DFT results

| Compound | Space group | System | Functional | Result |
|---|---|---|---|---|
| Zn3RhCa2 | R-3m | - | r²SCAN | atomic volume 18.6 Å³ per atom |
| Ru2B3(10-12) | P63/mmc | - | DFT-LDA | work function 5.22 eV |
| HgRbSbSe3(0 1 1) | P21/c | - | r2SCAN+rVV10 | specific surface energy 0.38 J/m2 |
| AuO | C2/m | - | r2SCAN+rVV10 | B0 62 GPa |
| RhFeLaSi2 | P4/nmm | spin polarisation off | r²SCAN | formation energy from the elements -0.78 eV atom⁻¹ |
| AlU2(1 0 0) | C2/m | - | r²SCAN | specific surface energy 1.64 J/m2 |
| Pt4Ni7(1 1 2) | P-1 | - | r²SCAN | specific surface energy 1.79 J/m2 |
| CaPd2Au3 | P6/mmm | - | r²SCAN | ρ_calc 11.95 g/cm^3; energy relative to the most stable decomposition products 5 meV/atom; cohesive energy (E_coh) 3.92 eV atom⁻¹; DOS(EF) 0.26 per eV per atom |